First-principles data

Within r2SCAN+rVV10, the (10-11) surface of Cr2Pd2C [R-3m] (9.6 Å film) (remark: doubtful: the run may have ended in a false, metastable or unconverged electronic or spin state) is found to have an electronic density of states near the Fermi level (within about 0.2 eV) of 0.875 states/eV per atom, a spin polarization ratio near the Fermi energy of 48.01 % and a maximum local spin moment of 2.661 μ_B. Within r2SCAN+D3(BJ)-ATM, the (1 0 0) face of UMoC$_2$ [Pnma] (11.2 Å thin film) is found to have an electronic density of states near the Fermi level (within about 0.2 eV) of 1.101 states/eV per atom. Within optB88-vdW, a (11-20) film of Zr2WVC4 (about 8 Å thick, with Ta for the outermost Zr) (remark: doubtful: the cells may differ in a second way, such as a distortion that only some of them made, so their differences needn't come from the stated change) is found to have an electronic density of states near the Fermi level (within about 0.2 eV) of 0.400 states/eV per atom. Within DFT-r2SCAN, a film, in (110) orientation, of VPt$_8$ (roughly 12 angstroms thick) is found to have an electronic density of states near the Fermi level (within about 0.2 eV) of 1.031 states/eV per atom. Within DFT-HSE06, the (0 0 1) face of BaSrGe$_3$ [Cmcm] (4.2 Å thin film) is found to have an electronic density of states near the Fermi level (within about 0.2 eV) of 0.456 states/eV per atom. The (001) surface of Y4PdNi [C2/c] (10.2 Å film) was studied in DFT-PBEsol, where its electronic density of states near the Fermi level (within about 0.2 eV) equals 1.183 states/eV per atom. The (1 0 0) face of TaPd [P4/nmm] (8.2 Å thin film) was studied in DFT-r2SCAN, where its electronic density of states near the Fermi level (within about 0.2 eV) equals 1.086 states/eV per atom. Within PBEsol+SOC, the (11$\bar{2}$0) face of Ru$_2$CoNi$_3$ [P3m1] (3.9 Å thin film) is found to have an electronic density of states near the Fermi level (within about 0.2 eV) of 1.603 states/eV per atom, a maximum local spin moment of 1.779 μ_B and a maximum absolute local orbital moment of 0.087 μ_B. The (1 1 0) face of Mg$_5$Hf$_3$ [P4/mmm] (8.8 Å thin film) was studied in WC, where its electronic density of states near the Fermi level (within about 0.2 eV) equals 0.848 states/eV per atom. Within r2SCAN+rVV10, a two-dimensional structure of Nb$_2$TiSe$_6$ [C2/m] (1 ML) is found to have an electronic density of states near the Fermi level (within about 0.2 eV) of 0.586 states/eV per atom. Within PBEsol+SOC, the (1 0 0) face of TbNiSb$_2$ [P4/nmm] (4.3 Å thin film) is found to have an electronic density of states near the Fermi level (within about 0.2 eV) of 2.376 states/eV per atom, a maximum local spin moment of 5.587 μ_B and a maximum absolute local orbital moment of 1.778 μ_B. Within DFT-PBEsol, NdCuAl$_3$ [I4mm] is found to have an electronic density of states near the Fermi level (within about 0.2 eV) of 1.257 states/eV per atom, a spin polarization ratio near the Fermi energy of 71.84 % and a maximum local spin moment of 3.209 μ_B. Within DFT-HSE06, the (1 1 0) face of Pt$_5$Al [P4/mmm] (7.9 Å thin film) (remark: doubtful) is found to have an electronic density of states near the Fermi level (within about 0.2 eV) of 0.529 states/eV per atom. The (100) surface of Hf2ZrO [Pnna] (8.3 Å film) was studied in DFT-HSE06, where its electronic density of states near the Fermi level (within about 0.2 eV) equals 0.605 states/eV per atom. Within DFT-r2SCAN, the (11$\bar{2}$0) face of Hf$_2$InN [R3m] (8.0 Å thin film) is found to have an electronic density of states near the Fermi level (within about 0.2 eV) of 0.615 states/eV per atom. Within DFT-HSE06, the (1 0 0) face of Nb$_2$WMo$_4$ [Fmm2] (6.3 Å thin film) is found to have an electronic density of states near the Fermi level (within about 0.2 eV) of 0.773 states/eV per atom.